Calculated properties

Ni(cyclo[C(CHCH3)CHCHCHCH])(EtCp) adsorbed on Ni(111) by rev-vdW-DF2 → net Bader charge on the adsorbate -0.77 e, work function change on adsorption (one adsorbate per 1.32 nm²) -1.46 eV, highest harmonic wavenumber of the adsorbate 3086 cm-1
reaction Ti(N(CH3)2)2Cl* + Al(CH3)2Cl2* → Ti(N(CH3)2)2(CH3)Cl* + Al(CH3)Cl2* on Al-terminated Al3Ti(110) by RPBE//rev-vdW-DF2 (remark: only an estimate, as no saddle converged) → activation barrier from the separately adsorbed reactants 1.66 eV